First-principles data

| crystal | system | theory | remark | transition-state level on the energy profile, with the gas-phase reactant as zero [eV] |
|---|---|---|---|---|
| the reaction CO* → C* + O* on Mo(110) precovered with 8.9 Cl per nm² | 1.12 nm² cell | RPBE//rev-vdW-DF2 | the barrier may be too high, as the path starts above the reactants' lowest state; any barrier to entering the layer is left out | 1.37 |